First-principles data

## BiCa (P6_3/mmc), +1.6% biaxial strain in the (0001) plane
GGA-PBEsol results
volume per atom: 34.7 Å³/atom